crystal, system, functional, remark, stable charge with the Fermi level at the VBM of 4H-SiC [e], stable charge with the Fermi level at the CBM of 4H-SiC [e]
C vacancy with added 3 H near the interface of SiO2 on the polar faces of 4H-SiC, "3.8 Å deep in 4H-SiC, interface 1, Si-face (0001) 4H-SiC/SiO2", HSE06, one site in one model; shallow levels aren't counted, 1, -1